| Compound | Symmetry | Case | Theory | Remark | Result |
|---|---|---|---|---|---|
| InGaZnO4 with an amorphous structure | - | O atom (bonded to 2 In and 1 Ga; 3.18 Å from the defect) at an O vacancy (charge 0; the missing O was bonded to 1 In and 3 Zn; nearest metals Zn at 1.6 Å, Zn at 1.8 Å, In at 1.9 Å, Zn at 2.5 Å and Ga at 3.3 Å) | HSE06 on r2SCAN geometries | such values missed their lab check; a learned potential made the glass | ¹⁷O C_Q 4.82 MHz |
| BH3/(2×2)-O/Ir(111) with a quarter monolayer of fcc-site O | - | coverage 0.98 per nm², intact | rev-vdW-DF2 | not checked against measurements; counts from the monomer, though the vapour can be largely dimers; at best metastable, as a reacted form is lower in r2SCAN+rVV10 | electronic adsorption energy ΔE_ads, exothermic negative -1.61 eV |
| reaction CoOF2(g) → CoOF(g) + F(g) | - | - | r2SCAN-D4//ωB97X-D3(BJ) | not checked against measurements | BDE(0 K) 3.33 eV |
| OH-terminated α-cristobalite SiO2(101), 4.9 single SiOH/nm² | - | reaction Ge-O-H* + Hf(NMe2)4 → Ge-O-Hf(NMe2)3* + HNMe2 (next cycle's ligand exchange; following O-H* + GeCl4 → O-GeCl3* + HCl and then O-GeCl3* + H2O → O-GeCl2(OH)* + HCl and then O-GeCl2(OH)* + H2O → O-GeCl(OH)2* + HCl and then O-GeCl(OH)2* + H2O → O-Ge(OH)3* + HCl; the grafted Ge is bonded to one O of the surface), 1.63 nm² cell | ωB97M-V//r2SCAN+rVV10 | r2SCAN+rVV10 missed its lab check on barriers; a barrierless path may exist; a lower path may exist | Ea (relative to the adsorbed state) 0.30 eV; ΔE‡ measured from the infinitely separated reactants -1.11 eV; Ea,rev (from adsorbed products) 0.14 eV |
| dissociation step *CCHC(C)CHCHCC → *CCHCCHCHCC + *C on the (0001) facet of Ru | - | - | harmonic transition-state theory on RPBE//rev-vdW-DF2 | - | base-10 logarithm of the forward reaction rate constant in s⁻¹ at 200 °C 3.9; base-10 logarithm of the forward reaction rate constant in s⁻¹ at 300 °C 5.6; base-10 logarithm of the forward reaction rate constant in s⁻¹ at 400 °C 6.8; lg(k_rev/s⁻¹) at 300 °C, site-normalised, unit coverages 4.0 |
| amorphous In-Zn oxide (In:Zn = 5:1) | - | In atom (bonded to 4 O; 2.54 Å from the defect) at interstitial H (charge -1; as a hydroxyl; nearest metals Zn at 2.1 Å, In at 2.5 Å, In at 2.5 Å, In at 2.6 Å and In at 3.2 Å) | r2SCAN | not checked against measurements; a learned potential made the glass; it may ionize in a larger cell; metals trap two of the electrons, and in HSE06 such forms are almost never as stable as charge +1; without the cell's charged background, about 0.2 eV higher per unit of positive charge; with the core hole its sign may differ | ΔEB(In 1s, initial state) with respect to the pristine-film In average 0.24 eV; initial-state chemical shift of the In 1s XPS binding energy from the same atom's defect-free value 0.09 eV |
| (110)-oriented SrTiO3/BaTiO3 perovskite superlattice | - | 1 and 3 cation planes in turn, stress-free, space group Pm | HSE06 on r2SCAN+rVV10 geometries | not checked against measurements | calculated band gap 3.72 eV |
| orthorhombic Hf0.5Zr0.5O2 capacitor with W(001) electrodes | - | O atom (bonded to 2 Hf at 2.10 to 2.14 Å and 2 W at 2.17 Å; 1.5 Å into the orthorhombic Hf0.5Zr0.5O2 from the electrode's outer plane that the polarization points towards) in a stack | LAK ΔSCF on r2SCAN geometries | atoms' shifts narrowly missed their lab check; one small model of the interface; the shift's zero is unsure by a few tenths of an eV | shift in oxygen 1s binding energy from the average for orthorhombic-phase Hf0.5Zr0.5O2 lying 3 to 5.5 Å from the metal electrode -0.01 eV |
| the reaction Ni(acac)2* → Ni(CH3C(O)CC(CH3)O)(acac)* + H* on Al/Ni-terminated NiAl(110) precovered with 21.9 Ni per nm² | - | 1.64 nm² cell, acac: acetylacetonate | RPBE//rev-vdW-DF2 | the surface itself rearranges; may include the slab's own magnetism; the program warned about an electronic state | TS energy vs. gas-phase reactant 1.31 eV |
| o-Hf0.5Zr0.5O2(100) on a-SiO2 | - | Zr atom (bonded to 6 O at 1.97 to 2.25 Å; 2.4 Å from the defect's centre; 1.1 Å into the orthorhombic Hf0.5Zr0.5O2 from the interface) at an O vacancy (charge +2; 0.3 Å into the orthorhombic Hf0.5Zr0.5O2 from the interface) in a stack | r2SCAN ΔSCF on HSE06 geometries | atoms' shifts narrowly missed their lab check; one small model of the interface; the alloy is an ordered stand-in; includes a wider rearrangement of the stack; atoms move off their sites; the defect has rebonded away from its first site | core-level Zr 3d binding-energy shift (relative to the mean line inside the orthorhombic Hf0.5Zr0.5O2 without the defect) 0.51 eV |
| gaseous RhCp(CO)(PF3) | - | name: carbonyl(cyclopentadienyl)(trifluorophosphine)rhodium | binary-encounter-Bethe (BEB) theory on Hartree-Fock orbitals with an ωB97M-V threshold | not checked against measurements; Hartree-Fock's electronic state may differ from DFT's | maximum total ionisation cross section by electron impact 22.3 Å²; E(σ_max) for electron-impact ionization 89 eV |
| SiH adsorbate layer on the Si termination of HfSi(210) (axis convention b < c < a) | - | 1.07 nm² cell | r2SCAN+rVV10//rev-vdW-DF2 | not checked against measurements; lies above a mixture of thinner and denser layers in rev-vdW-DF2 | mean formation energy per adsorbate at 5.6 per nm², against SiH4(g) and H2(g) -0.39 eV |
| reaction Co(iPr-amd)* → Co(CH3CH(CH2)NC(CH3)NCH(CH3)CH3)* + H* on Al/Co-terminated CoAl(110) | - | iPr-amd: N,N'-diisopropylacetamidinate | rev-vdW-DF2 | this method puts whole depositions too far uphill; the program warned about an electronic state | reaction energy at infinite separation of the adsorbed species -0.32 eV |
| O interstitial in an amorphous In-Zn mixed oxide (In:Zn = 2:1 by moles of metal) | - | at a site where it rests at charge 0 as a peroxide ion, with O bonded to Zn at 1.96 Å, In at 2.20 Å, In at 2.56 Å, and O bonded to Zn at 2.03 Å, In at 2.23 Å, Fermi level at the conduction band minimum, against ½O2 | HSE06 | a learned potential made the glass; not checked against measurements, and a related check on crystals missed; a single hole may be bound too weakly; one site in one model | E_f (q = -1) 0.38 eV |
| Ti2Rh6B | Fm-3m | r2SCAN structure | LAK | - | ballistic-limit conductance per cross-sectional area, current crossing the (001) plane 0.675 ×10¹⁵ S/m²; ballistic-limit conductance per cross-sectional area, current crossing the (110) plane 0.671 ×10¹⁵ S/m²; ballistic-limit conductance per cross-sectional area, current crossing the (111) plane 0.696 ×10¹⁵ S/m² |
| vacancy left by removing one Si atom from the Rh/Si-terminated (101) surface of MnP-type RhSi | - | top atoms shifted to the lowest form found in the cut's own cell | RPBE + transition-state theory with r2SCAN vibrations | the same calculation in r2SCAN missed its lab check on pure metals' adatoms | log10 of the defect diffusivity along [010] in cm²/s at 300 °C -7.0; log10 of the surface mass-transport diffusivity δD (cm³/s) at 100 °C along [010], stoichiometric crystal -27.9; log10 of the surface mass-transport diffusivity δD (cm³/s) at 300 °C along [010], stoichiometric crystal -21.9; log10 of the surface mass-transport diffusivity δD (cm³/s) at 400 °C along [010], stoichiometric crystal -20.2 |
| AlI3 adsorbed on Al-terminated θ-CuAl2(001) | - | - | rev-vdW-DF2 | some starts fell apart, so it may be short-lived | adsorption-induced change in zero-point energy 0.01 eV; net adsorbate charge (Bader partitioning of the electron density) -1.12 e; ΔΦ (after minus before adsorption) at one adsorbate per 1.46 nm² 0.61 eV; harmonic ν_max of the adsorbate 355 cm-1 |
| the gas-phase ion-pair formation e⁻ + SnH(NH2)3 → Sn(NH2)3⁺ + H⁻ + e⁻ | - | - | B2GP-PLYP-D3(BJ)//ωB97X-D3(BJ) | not checked against measurements; a structure keeps a stray imaginary mode | thermodynamic energy threshold E_thr at 0 K 8.95 eV |
| Nb2B3 | Cmcm, #63 | - | RPBE | not checked against measurements | (ρ₀λ)_a, constant mean free path 11.1 ×10⁻¹⁶ Ω m²; ρλ along the b axis at constant λ 14.4 ×10⁻¹⁶ Ω m²; ρλ along the c axis at constant λ 8.63 ×10⁻¹⁶ Ω m²; orientation-averaged ρ₀λ figure of merit in the constant-mean-free-path approximation 10.9 ×10⁻¹⁶ Ω m² |
| slab model of the orthorhombic Pca21 ZrO2 (110) surface (free-standing, 3 cation layers) | - | polar axis c, bare | r2SCAN on r2SCAN+rVV10 geometries | not checked against measurements | bulk energy of the parent phase with respect to monoclinic P21/c bulk 50.0 meV per cation |
| amorphous In-Ga-Zn-O (In:Ga:Zn = 1:3:6) | - | Ga atom (bonded to 4 O; 3.60 Å from the defect) at interstitial H (charge +1; as a hydroxyl; nearest metals Ga at 2.3 Å, Zn at 2.5 Å, In at 2.6 Å, In at 2.9 Å and Ga at 2.9 Å) | LAK on r2SCAN geometries | such values missed their lab check; a learned potential made the glass | ⁷¹Ga quadrupolar coupling constant C_Q 22.2 MHz |
| the reaction CH3C(C)O* → CH2C(C)O* + H* on Mo(110) | - | - | harmonic transition-state theory on RPBE//rev-vdW-DF2 | - | base-10 logarithm of the forward reaction rate constant in s⁻¹ at 200 °C 6.1; base-10 logarithm of the forward reaction rate constant in s⁻¹ at 300 °C 7.2; base-10 logarithm of the forward reaction rate constant in s⁻¹ at 400 °C 8.0; lg(k_rev/s⁻¹) at 300 °C, site-normalised, unit coverages 6.4 |
| MoP | P-6m2, #187 | WC-type structure, in tension along [2-1-10], other stresses relaxed | r2SCAN | - | strain perpendicular to both the pulling direction and [0001] at 15% axial extension -4.4 %; strain perpendicular to both the pulling direction and [0001] at 17.5% axial extension -5.5 %; strain perpendicular to both the pulling direction and [0001] at 20% axial extension -6.7 %; strain perpendicular to both the pulling direction and [0001] at 22.5% axial extension -8.0 %; strain perpendicular to both the pulling direction and [0001] at 25% axial extension -11.1 % |
| V_O in a-Ga2O3 | - | 180-atom sample no. 7, Fermi level at the conduction band minimum, against ½O2 | HSE06 (relaxed in HSE06) | a learned potential made the glass; not checked against measurements | site-minimum formation energy, charge +2 3.29 eV |
| perovskite-type SrTiO3 in which lanthanum replaces 1 of the strontium atoms and aluminum replaces 1 of the titanium atoms in 4 formula units | - | lowest arrangement found, (001) film clamped to the lattice of SrRuO3, space group P1, pseudocubic axes a ≤ b, single domain at 0 K and fixed strain | LDA | the same calculation in r2SCAN+rVV10 missed its lab check; for one orientation of the dopants; the cell is polar, so this may be a frozen ferroelectric's response; r2SCAN+rVV10 missed a lab check of how strain shifts anatase's soft mode; omits the quantum motion that keeps real SrTiO3 non-polar | out-of-plane polarization change ΔP⊥ under a field of 1 MV/cm applied in the softer sense 4.63 μC cm⁻²; energy density ∫E dP on charging to 1 MV/cm in the softer of the two out-of-plane directions 2.32 J/cm³ |
| splitting of the Si–Br bond in Si(SiH3)3–Br (a cluster mimicking Si after halogen-based etching) on reaction with HF under aqueous conditions | - | 2 further explicit waters, etchant at 1 mol/L, associative path | ωB97M-V/C-PCM//B3LYP-D4 | this method missed its lab check | free energy of the pre-reaction complex with respect to the isolated reactants at 25 °C 32.0 kJ/mol; ΔG at 25 °C from the separated reactants to the first transition state (Si–F bond formation with hydrogen transfer) 41.8 kJ/mol; ΔG of the adduct intermediate with respect to the separate reactants at 25 °C 24.6 kJ/mol; ΔG(TS2, Si–Br cleavage + H transfer) vs. separated reactants at 25 °C 58.8 kJ/mol; Gibbs free energy of the product complex relative to the separated reactants at 25 °C 11.4 kJ/mol |
| cleavage of hydrogen from surface-bound NH3, with NH2 and H both staying adsorbed, on Al3Ta(110) terminated by aluminum | - | - | r2SCAN+rVV10//rev-vdW-DF2 | not checked against measurements | reaction energy at infinite separation of the adsorbed species -0.25 eV |
| gaseous Al(OAc)3 | - | name: tris(acetato)aluminium | ωB97M-V//ωB97X-D3(BJ) | - | O 2p contribution to the hole orbital after ionisation without geometry relaxation 98 %; RMS radius of the vertically ionized orbital 2.1 Å |
| amorphous In-Ga oxide (In:Ga = 1:1) | - | O atom (bonded to 1 In and 2 Ga; 3.83 Å from the defect) at interstitial H (charge +1; as a hydroxyl; nearest metals In at 2.7 Å, In at 2.7 Å, Ga at 2.8 Å, In at 2.8 Å and In at 2.9 Å) | HSE06 on r2SCAN geometries | such values missed their lab check; a learned potential made the glass; includes a lasting rearrangement of the glass | ¹⁷O C_Q 5.18 MHz |
| monoclinic HfO2 | P21/c, #14 | W incorporated on the Hf sublattice, charge -1, spin 3/2, about C1 symmetry, nucleus: O with 2 Hf at 2.03 to 2.11 Å and 1 W at 2.11 Å, 2.11 Å from the atom with the most spin | PBEsol on HSE06 geometries | - | isotropic ¹⁷O HFCC 2.27 MHz; ¹⁷O anisotropic hfi parameter (A∥ − a)/2 1.29 MHz; ¹⁷O NQCC -2.16 MHz; net unpaired spin inside the atomic Voronoi polyhedron 0.092 electrons |
| AlH(CH3)2F + TiF3 → Ti(CH3)F3 + AlH(CH3)F reaction with all species adsorbed on Al-terminated Al3Ti(110) | - | - | harmonic transition-state theory on r2SCAN+rVV10//rev-vdW-DF2 | the same calculation in rev-vdW-DF2 missed its lab check on barriers | lg(k_rev/s⁻¹) at 300 °C, site-normalised, unit coverages 4.0 |
| gas-phase dissociative ionization e⁻ + SiCl4(NHMe2) → SiCl3(NHMe2)⁺ + Cl + 2 e⁻ | - | - | ωB97M-V//ωB97X-D3(BJ) | not checked against measurements | thermodynamic energy threshold E_thr at 0 K 9.18 eV |